DFT results

Calculations on the 3C-SiC (110)/LuB2 interface with r2SCAN with HSE06 band edges (remark: this method failed its lab check) yield an n-type SBH of 0.83 eV and a p-type SBH of 1.39 eV. Calculations on In (101)/ThO2 (111) (fluorite type) with r2SCAN+rVV10 with HSE06 band edges yield an n-type SBH of 2.14 eV. Calculations on tetragonal HfO2 (001) with a cubic Sr3SnO (100) overlayer with r2SCAN+rVV10 with HSE06 band edges (remark: this method failed a lab check: a barrier's change between two metals on one substrate) yield an n-type SBH of 1.47 eV and a p-type SBH of 4.83 eV. Calculations on hafnium substitution for nickel at the NiSi(101)/Si(111) interface (1.95 x 10^14 cm^-2) with r2SCAN (remark: another sort of site lies lower; a lone dopant may differ; an idealized interface; this method failed its lab check) yield an electron Schottky barrier height of 0.49 eV and a barrier height for hole injection from the contact of 0.29 eV. With r2SCAN+rVV10 with HSE06 band edges, we obtain for tetragonal AlInP2 (100) [zincblende (110)] with a cubic ZrC (100) overlayer (remark: this method failed a lab check: a barrier's change between two metals on one substrate) an n-type SBH of 0.34 eV and a p-type SBH of 1.84 eV. With r2SCAN+rVV10 with HSE06 band edges, we obtain for rhombohedral RbLaS2 (0001) with a β-WP2 (111) overlayer (remark: this method failed a lab check: a barrier's change between two metals on one substrate) an n-type SBH of 3.07 eV and a p-type SBH of 0.36 eV. Calculations on Fd-3m ZrMo2(111) on R3m ZrCl2(0001) with r2SCAN+rVV10 with HSE06 band edges (remark: this method failed a lab check: a barrier's change between two metals on one substrate) yield an n-type SBH of 0.54 eV and a p-type SBH of 0.83 eV. With r2SCAN with HSE06 band edges, we obtain for the InGaP2 (001)/ScCo interface (remark: this method failed its lab check) an n-type SBH of 0.54 eV and a p-type SBH of 1.20 eV. With r2SCAN with HSE06 band edges, we obtain for the diamond (111)/Mg interface (remark: this method failed its lab check) an n-type SBH of 4.15 eV and a p-type SBH of 1.15 eV. In experiments on Mg on C (diamond), the Schottky barrier for holes is 0.94 eV ((001) face, hydrogen-terminated surface, I-V). Calculations on Pt (001)/BeAl2O4 (101) (olivine type) with r2SCAN+rVV10 with HSE06 band edges yield an n-type SBH of 5.25 eV. With r2SCAN+rVV10 with HSE06 band edges, we obtain for Mo (110)/ZrO2 (001) (baddeleyite structure) an n-type SBH of 1.27 eV. Calculations on monolayer PdS2 in contact with Zn (0001) with r2SCAN+rVV10 with HSE06 band edges (remark: this method failed a lab check: a barrier's change between two contacts, against spectra) yield an n-type SBH of 0.505 eV and a p-type SBH of 1.732 eV.